Calculated properties

DFT (r2SCAN) run on Ni-Rh-Sn compound NiRhSn2 [Pnnm] finished: imaginary part of the interband dielectric function at 3 eV = 9.8, imaginary part of the interband dielectric function at 5 eV = 8.9